According to r2SCAN meta-GGA, an O atom (bonded to 1 In, 1 Ga and 2 Zn; 3.10 Å from the defect) at interstitial H (charge +1; as a hydroxyl; nearest metals Zn at 2.3 Å, In at 2.5 Å, Zn at 2.8 Å, In at 2.9 Å and Zn at 3.1 Å) in a-InGaZnO<sub>4</sub> model prepared by cooling at 270 K/ps (remark: not checked against measurements; a learned potential made the glass; without the cell's charged background, about 0.2 eV higher per unit of positive charge; with the core hole its sign may differ) has an O 1s binding energy shift without final-state effects, relative to the O average in the defect-free film of 0.19 eV and an initial-state oxygen 1s core-electron binding energy minus that of the same atom without the defect of 0.03 eV.